DFT results

According to r²SCANh, Ca15Sc(BO3)(SeO3)15 (P1) has a volume of 13.9 Å³/atom.
At the r²SCAN+rVV10 level, monoclinic yttrium(III) telluride (C2/m, no. 12) shows a volume of 35.0 Å³/atom.
At the r²SCAN+rVV10 level, ZnGaSbTe (R3m) shows a volume of 28.3 Å³/atom.
According to r2SCAN meta-GGA, BiMg2AlMo6O24 (Pc) has a volume of 16.3 Å³/atom.
At the r²SCAN+rVV10 level, Cs2Mg2S3 (C2/m) shows a volume of 29.2 Å³/atom.
At the r2SCAN meta-GGA level, monoclinic Ni2ErB2 (C2/c, no. 15) shows a volume of 11.8 Å³/atom.
At the DFT (PBEsol) level, rhombohedral La3SbTe3 (R3c, no. 161) shows a volume of 30.9 Å³/atom.
According to r2SCAN meta-GGA, Sr3LaAl2Ta2O12 (Pn-3m) has a volume of 11.9 Å³/atom.